Formula; Case; Theory; Remark; Decadic logarithm of the rate of passage over the barrier (s⁻¹ per empty site) starting from gas at 1 Torr and 400 °C; Decadic logarithm of the rate of passage over the barrier (s⁻¹ per empty site) starting from gas at 1 Torr and 600 °C; Decadic logarithm of the rate of passage over the barrier (s⁻¹ per empty site) starting from gas at 1 Torr and 800 °C; Decadic logarithm of the rate of passage over the barrier (s⁻¹ per empty site) starting from gas at 1 Torr and 1000 °C; Base-10 log of the elementary-step rate constant, in s⁻¹, from the adsorbed initial state at 400 °C; Base-10 log of the elementary-step rate constant, in s⁻¹, from the adsorbed initial state at 600 °C
otherwise H-covered Si(110); reaction GeH3SiH3(g) → GeH2SiH3* + H* (dissociative adsorption) at two bonded surface atoms (bare Si and bare Si), 1.25 nm² cell; transition-state theory on HSE06-D3(BJ)//r²SCAN+rVV10 with a CCSD(T) cluster correction; r2SCAN+rVV10 missed its lab check on barriers; 1.4; 1.4; 1.5; 1.5; 9.3; 10.0